Calculated properties

An O atom (bonded to 2 In, 1 Ga and 1 Zn; 2.73 Å from the defect) at interstitial H (charge +1; as a hydroxyl; nearest metals In at 2.5 Å, Zn at 2.5 Å, Zn at 2.8 Å, In at 2.9 Å and In at 3.0 Å) in amorphous In-Ga-Zn-O (In:Ga:Zn = 3:2:1) was studied in LAK on r²SCAN geometries (remark: such values missed their lab check; a learned potential made the glass), where its NQCC C_Q for ¹⁷O equals 2.48 MHz.
An O atom (bonded to 3 In and 1 Zn; 2.62 Å from the defect) at an O vacancy holding one H (charge -1; as H on metal; the missing O was bonded to 3 In and 1 Zn; nearest metals In at 1.8 Å, In at 2.2 Å, Zn at 2.2 Å, In at 2.3 Å and Zn at 3.7 Å) in amorphous In-Ga-Zn-O (In:Ga:Zn = 2:1:2) was studied in r²SCAN (remark: such values missed their lab check; a learned potential made the glass; it may ionize in a larger cell; metals trap two of the electrons, and in HSE06 such forms are almost never as stable as charge +1), where its NQCC C_Q for ¹⁷O equals -1.99 MHz and its asymmetry parameter of the nuclear quadrupole interaction equals 0.65.